| compound | system | functional | remark | result |
|---|---|---|---|---|
| bare Ru(0001) vs. amorphous Si$_{3}$N$_{4}$ (4.3 nm⁻² NH$_{2}$, 4.3 nm⁻² NH) | initial uptake of tetrakis(dimethylamido)titanium after the inhibitor acetylacetone (enol) (100 Pa; a full layer wherever it stays), precursor at 10 Pa | transition-state theory on rev-vdW-DF2//r2SCAN+rVV10 (no better than guessing on published processes) | this method missed its lab check on sticking probabilities; first steps on ideal surfaces, not a film's selectivity; one patch of a glass that a learned potential made; the slab has a lower form; this approach missed its lab check on selectivity | log10(R_Ru(0001)/R_Si$_{3}$N$_{4}$) for uptake at 150 °C -3.2; log10(R_Ru(0001)/R_Si$_{3}$N$_{4}$) for uptake at 250 °C -3.1; log10(R_Ru(0001)/R_Si$_{3}$N$_{4}$) for uptake at 350 °C -3.1 |
| neutral Y atom interacting with a neutral Bi atom in vacuum | lowest electronic state found, relative to the separate atoms | scalar-relativistic PBE0 | not checked against measurements | interaction energy ΔE$_{int}$ at 0.8 Å 747.2 eV; interaction energy ΔE$_{int}$ at 0.9 Å 463.7 eV; interaction energy ΔE$_{int}$ at 1 Å 297.5 eV |
| deprotonation of [Zn(C$_{6}$H$_{5}$N$_{3}$)(H$_{2}$O)$_{5}$]²⁺ in water to give [Zn(C$_{6}$H$_{4}$N$_{3}$)(H$_{2}$O)$_{5}$]⁺ and H⁺ | ligand, in any protonation state: benzotriazole | r2SCAN-D4/SMD//B3LYP-D4 with 12 explicit outer waters | the same calculation in ωB97M-V/SMD missed its lab check; the method's mean absolute error on like measurements is 2.6 log units | −log₁₀ K$_{a}$ (T = 25 °C) 1.8 |
| layered hexagonal (held flat) ZnO | clamped to the wurtzite phase's (0001) plane at +2% biaxial strain | PBEsol | not checked against measurements | ΔE relative to the wurtzite film 155.8 meV per formula unit |